Computed values

| crystal | space group | system | functional | result |
|---|---|---|---|---|
| NbHf$_{4}$ | P$\bar{3}$m1 | at 0.5 GPa | r2SCAN | density of states within about 0.2 eV of the Fermi energy 0.748 states/eV per atom |
| rock-salt YAs | Fm$\bar{3}$m | - | PBE | density of states within about 0.2 eV of the Fermi energy 0.112 states/eV per atom |
| PtWSe$_{4}$ | P2/m | - | LDA | density of states within about 0.2 eV of the Fermi energy 0.517 states/eV per atom |
| TaSF$_{2}$ | P4/mmm | +2% biaxial strain in the (001) plane | PBE | density of states within about 0.2 eV of the Fermi energy 0.497 states/eV per atom; average v$_{F}$ 4.765 10⁵ m/s |
| GeVS2Se2 | - | sheet, on the lattice of TiVS2Se2 | PBEsol | density of states within about 0.2 eV of the Fermi energy 0.400 states/eV per atom; spin polarization around the Fermi energy 13.87 % |
| NbFeTe$_{4}$ | P2/m | - | rev-vdW-DF2 | density of states within about 0.2 eV of the Fermi energy 0.544 states/eV per atom; spin polarization around the Fermi energy -29.43 %; largest local spin magnetic moment μ$_{spin}$ 0.807 μ_B |
| Ag$_{2}$LiCl$_{6}$ | P321 | - | PBE+D3(BJ) | density of states within about 0.2 eV of the Fermi energy 0.538 states/eV per atom |
| Pt2Mo-type Ni$_{2}$V | - | +0.75% biaxial strain in the (010) plane | PBEsol | density of states within about 0.2 eV of the Fermi energy 0.864 states/eV per atom; average v$_{F}$ 3.416 10⁵ m/s; strain-induced change in total energy 0.781 meV/atom; average in-plane normal stress (+ tensile, − compressive) 1.517 GPa |
| antiperovskite GaCr$_{3}$N | - | -3.6% biaxial strain in the (001) plane | PBE | density of states within about 0.2 eV of the Fermi energy 0.964 states/eV per atom; strain-induced change in total energy 54.85 meV/atom; average in-plane normal stress (+ tensile, − compressive) -23.30 GPa |
| InCo$_{2}$Zr$_{2}$ | P4/mbm | - | PBEsol | density of states within about 0.2 eV of the Fermi energy 0.904 states/eV per atom |
| Zr$_{4}$CN$_{3}$ | R$\bar{3}$m | +2.4% biaxial strain in the (0001) plane | PW91 | density of states within about 0.2 eV of the Fermi energy 0.305 states/eV per atom |
| BiGa$_{2}$I | P$\bar{6}$m2 | - | r²SCAN+rVV10 | density of states within about 0.2 eV of the Fermi energy 0.234 states/eV per atom |
| NiCo$_{3}$Si$_{4}$ | R3 | - | rSCAN | density of states within about 0.2 eV of the Fermi energy 0.375 states/eV per atom |
| Si$_{4}$CGe$_{3}$ | Amm2 | - | LDA | density of states within about 0.2 eV of the Fermi energy 0.100 states/eV per atom |
| TiWZr$_{2}$Si$_{4}$ | Pm | -0.8% uniaxial strain along [100] | r2SCAN | density of states within about 0.2 eV of the Fermi energy 0.481 states/eV per atom; strain-induced change in total energy 0.961 meV/atom; uniaxial stress (tension positive) -2.281 GPa |
| ordered In$_{0.5}$Ga$_{0.5}$N | P$\bar{6}$m2 | - | PBEsol | density of states within about 0.2 eV of the Fermi energy 0.008 states/eV per atom |
| Sn$_{2}$CuAg$_{5}$ | Pmm2 | -1% uniaxial strain along [010] | r²SCAN+D3(BJ) | density of states within about 0.2 eV of the Fermi energy 0.264 states/eV per atom |
| Ni$_{2}$RuSi$_{6}$ | P$\bar{3}$m1 | - | PBE | density of states within about 0.2 eV of the Fermi energy 0.254 states/eV per atom |
| RuMo | P$\bar{3}$m1 | - | WC | density of states within about 0.2 eV of the Fermi energy 1.052 states/eV per atom |
| Al$_{2}$TiAg | P$\bar{6}$m2 | on the lattice of AgCuAl2 | AM05 | density of states within about 0.2 eV of the Fermi energy 0.500 states/eV per atom; average v$_{F}$ 4.004 10⁵ m/s |
| WMoO$_{5}$ | I4mm | - | PBEsol | density of states within about 0.2 eV of the Fermi energy 0.391 states/eV per atom |
| NbTa$_{2}$TiC$_{4}$ | C2/m | +1% uniaxial strain along [100] | revTPSS | density of states within about 0.2 eV of the Fermi energy 0.323 states/eV per atom |
| Tl | P63/mmc | -1% biaxial strain in the (0001) plane | PBE | density of states within about 0.2 eV of the Fermi energy 0.445 states/eV per atom; average v$_{F}$ 10.77 10⁵ m/s; average in-plane normal stress (+ tensile, − compressive) -0.483 GPa |
| CrSr$_{2}$GeO$_{6}$ | Fm$\bar{3}$m | on the lattice of Sr2CrSnO6 | r²SCAN+rVV10 | density of states within about 0.2 eV of the Fermi energy 0.412 states/eV per atom; spin polarization around the Fermi energy 98.31 %; largest local spin magnetic moment μ$_{spin}$ 2.258 μ_B |